formula, symmetry, case, functional, result
Al7Co4NiPt2, Pm, -, GGA-PBEsol, N(E) within ~0.4 eV of EF 0.478 states/eV per atom; spin polarisation in the vicinity of the Fermi level 4.73 %; highest spin magnetic moment among all atomic sites 0.605 μB; ΔE_mix vs. P2/m Pt2Ni5Al7 and P2/m Pt2Co5Al7 4.361 meV atom⁻¹
A-type O3Y2, P-3m1, "gadolinium substituting for yttrium (Gd_Y), on 1 of 18 sublattice sites", GGA-PBEsol, ΔE_sub 0.23 eV